First-principles data

Calculations on Sr2FeCuO6 [No. 225] with DFT-PBEsol yield a density of 5.881 g/cm³, a mean distance to the nearest neighbour of 2.033 Å, a lattice constant a of 7.613 Å and a mean distance from the Cu site to its 6 nearest neighbours of 1.950 Å.
With DFT-PBE, we obtain for rock-salt AlSb [Fm-3m] a density of 5.158 g/cm³, a mean distance to the nearest neighbour of 2.882 Å, a lattice constant a of 5.764 Å and a shortest distance from Al to another atom of 2.882 Å. Experiment gives AlSb (F-43m) a density of 4.26 g/cm³ (300 K).